First-principles data

Within PET-OMat-S (machine-learned potential), CuAl₂AsSe₂ in F222 is found to have a bulk elastic modulus of 65 GPa.
Bi substituting for Cu (site 2 of 2) in BaCu3O4 in Cmmm (1 in 12) was studied in SOGGA (remark: doubtful: the moment doesn't fit the electron count, so bands are partly filled on this k-mesh), where its total spin moment per cell equals 1.84 μB and its largest atomic spin magnetic moment equals 0.361 μB.
Within DFT-LDA, the (112̄0) surface plane of Co₂PdNi in P6̄m2 (7.7 Å film) is found to have a DOS within ~0.2 eV of E_F of 1.297 states/eV per atom, a spin polarization near E_F of -78.82 % and a largest atomic spin magnetic moment of 1.888 μB.
Se_N in AgCNS in Pnnm (12.5% Se) was studied in DFT (PBEsol), where its total spin moment per cell equals 1 μB and its largest atomic spin magnetic moment equals 0.318 μB.
Within PET-OMat-S (machine-learned potential), P_S (site 3 of 4) in Hf₃NbS₈ in P3̄m1 (1 in 24) (remark: doubtful: it includes the strain energy of another functional's geometry) is found to have a ΔE_sub of 2.6 eV.
Within DFT-LDA, Hg substituting for Al (4-fold site) in RuPtAl4 in R-3m (1 in 16) is found to have a DOS within ~0.4 eV of E_F of 0.419 states/eV per atom.
VIrRh2 in P4/mmm was studied in SCAN, where its DOS within ~0.4 eV of E_F equals 0.595 states/eV per atom.
P substituting for C (site 2 of 3) in Hf4Zr3C3N4 in Cm (1 in 9) was studied in SOGGA11, where its DOS within ~0.4 eV of E_F equals 0.255 states/eV per atom.
The (110) surface of SnTe2 in Pa-3 (5.3 Å film) was studied in hybrid DFT (HSE06) (remark: doubtful: this k-mesh is coarse for a metal), where its VBM depth below vacuum equals 5.1 eV.
Experiment gives Ga0.75Al0.25As (alloy, F-43m) a band gap of 1.81 eV (film, 300 K, direct, reflectivity). S_As (next to 2 Al and 2 Ga) in Ga₃AlAs₄ in P4̄m2 (1 in 16) was studied in DFT (PBEsol), where its computed largest energy gap near the Fermi level equals 0.561 eV and its computed E_LUMO − E_HOMO equals 0.000 eV.
BeZnTe2 in P3m1 was studied in DFT (PBEsol), where its wavenumber of the lowest-lying optical phonon at the Brillouin zone centre (negative if imaginary) equals 51.54 cm^-1.
Within rev-vdW-DF2, Te_Se (site 3 of 3) in NbMo₃S₂Se₆ in P6̄m2 (1 in 18) (remark: doubtful: it includes the strain energy of another functional's geometry) is found to have a ΔE_sub of 0.8 eV.